Computed values

crystal & system & functional & remark & result \\
\hline
alpha-aluminum oxide & interstitial Ni atom, charge -1, spin 1/2, about C1 symmetry, nucleus: Al with 5 O at 1.79 to 2.15 Å and 1 Ni at 2.18 Å, 2.18 Å from the atom with the most spin & DD-PBE0 on HSE06 geometries & this charge is never the stable one & quadrupole coupling eQVzz/h of ²⁷Al -10.2 MHz; net spin on the atom (in its Voronoi cell) 0.028 electrons \\
wurtzite aluminum nitride & defect pair of O replacing N and Si replacing Al, charge -1, spin 1/2, about Cs symmetry, nucleus: Al with 1 O at 1.82 Å and 3 N at 1.90 to 1.98 Å, 2.87 Å from the atom with the most spin, mean of 2 alike & r2SCAN on HSE06 geometries & - & quadrupole coupling eQVzz/h of ²⁷Al -3.51 MHz; net spin on the atom (in its Voronoi cell) 0.124 electrons \\
3C-silicon carbide & defect pair of Al replacing Si and the C vacancy, 3C polytype, charge 0, spin 1/2, about Cs symmetry, nucleus: Al with 3 C at 1.96 to 1.97 Å, part of the defect, 3.1 Å from the atom with the most spin & hybrid DFT (HSE06) & - & quadrupole coupling eQVzz/h of ²⁷Al 22.7 MHz; field-gradient asymmetry η 0.06; net spin on the atom (in its Voronoi cell) 0.028 electrons; net s spin on the atom (in its PAW sphere) -0.002 electrons; net p spin on the atom (in its PAW sphere) -0.003 electrons; net d spin on the atom (in its PAW sphere) 0.006 electrons \\